* alpha-cristobalite SiO2 (101) surface carrying 4.9 × 10¹⁴ single silanols/cm², band of the Si-O stretch of OH bonded to Hf and Si (mixed with the torsion of OH bonded to Si; 2 modes per cell) at the reacting site before the step Hf-O-H* + TiCl4 → Hf-O-TiCl3* + HCl (earlier: HfCl4 binds at O-H and loses Cl as HCl, then H2O replaces the grafted group's Cl with OH, releasing HCl (three times)), 1.6 nm² cell: DFT-PBEsol bond length averaged over the stretching bonds 1.679 angstrom